We ran r2SCAN, from the Fermi surface on tetragonal Fe<sub>8</sub>C [I4/mmm] and found that its mean plasma frequency is 4.36 eV.
When orthorhombic ZrFeSi [Pnma] is calculated with r2SCAN, from the Fermi surface, the mean plasma frequency is 1.57 eV.
When La4CuTe8 [Pm] is calculated with r2SCAN+rVV10, from the Fermi surface, the mean plasma frequency is 3.23 eV.
When orthorhombic Ta<sub>3</sub>Te<sub>2</sub> [Cmme] is calculated with r2SCAN+rVV10, from the Fermi surface, the mean plasma frequency is 1.15 eV.
When hexagonal YIrSn [P-62m] is calculated with r2SCAN+rVV10, from the Fermi surface, the mean plasma frequency is 3.37 eV.
When hexagonal CaTl<sub>2</sub> [P6<sub>3</sub>/mmc] is calculated with r2SCAN+rVV10, from the Fermi surface, the mean plasma frequency is 2.78 eV.
When ScReB2 [Pnma] is calculated with r2SCAN, from the Fermi surface, the mean plasma frequency is 1.31 eV.
We ran r2SCAN, from the Fermi surface on orthorhombic HfNbB<sub>4</sub> [Immm] and found that its mean plasma frequency is 6.63 eV.
When Sn2As [P-3m1] is calculated with r2SCAN+rVV10, from the Fermi surface, the mean plasma frequency is 8.62 eV.
We ran r2SCAN+rVV10, from the Fermi surface on rhombohedral Ti<sub>2</sub>CO [R-3m] and found that its mean plasma frequency is 5.70 eV.
We ran r2SCAN, from the Fermi surface on hexagonal La<sub>2</sub>CCl [P6<sub>3</sub>/mmc] and found that its mean plasma frequency is 3.31 eV.
We ran PBEsol, from the Fermi surface on rhombohedral Pd<sub>7</sub>Be [R3] and found that its mean plasma frequency is 2.02 eV.